Calculated properties

- MgLaRh4 (space group F-43m, #216), neutral Rh antisite on the La site (RhLa), relative to the pure elements, supercell of 24 atoms: HSE (remark: doubtful: it includes the strain energy of another functional's geometry) formation energy 2.74 eV